We ran HSE06 hybrid DFT on tetragonal HfO8Ti2Zr in No. 89 (remark: doubtful: it includes the strain energy of another functional's geometry) and found that its energy of mixing from Hf3ZrO8 and Ti3ZrO8 in the P-42m structure is -50.34 meV/atom.